single-silanol-terminated (101) surface of α-cristobalite SiO2 with a hydroxyl density of 4.9 nm⁻², etch step (*O)Si(OH)3 + H2O(g) → *OH + Si(OH)4(g) (H2O breaking the last Si-O back bond; once the site has reacted with 2 H2O), 1.63 nm² cell | r2SCAN+rVV10 | ZPE correction to the activation energy from the adsorbed state -0.06 eV | transition-state ZPVE relative to that of the separated reactants 0.06 eV | zero-point contribution to the adsorption energy of the reactant 0.13 eV | ZPE correction to the reaction energy (separated reactants → separated products) -0.02 eV
Si(110), with one H on each top Si atom, etch step (*Si)(*SiH)SiCl2 + Cl2(g) → (*SiH)SiCl3 + *SiCl (Cl2 breaking the Si-Si back bond; once the site has reacted with 1 HCl), 1.25 nm² cell | r2SCAN+rVV10 | ZPE correction to the activation energy from the adsorbed state 0.00 eV | transition-state ZPVE relative to that of the separated reactants 0.01 eV | zero-point contribution to the adsorption energy of the reactant 0.01 eV | ΔE_ZPE for forming the product from the separated reactants 0.06 eV
hydroxylated Al2O3(0001) facet (alpha phase, bridge-site OH at 15.3 per nm²), etch step *Al + *OH + HF(g) + NH3(g) → *Al-F + H2O(g) + NH3(g) (HF turning OH into H2O, with NH3 as the proton's relay), 1.37 nm² cell | r2SCAN+rVV10 | zero-point correction to the activation barrier from the adsorbed state 0.04 eV | difference in zero-point vibrational energy between the transition state and the separated reactants 0.20 eV | ΔZPE for co-adsorbing both reactant molecules prior to reaction 0.16 eV
otherwise clean Si(001)-(2×1) surface, reaction SiH2* → SiH* + H* (decomposition of an adsorbed fragment; the group's H moves to a surface Si atom that is bonded to its site) bridging neighbouring atoms of two dimers in one row (Ge and Ge), 2.36 nm² cell | r2SCAN+rVV10 | ZPE contribution to the activation energy -0.09 eV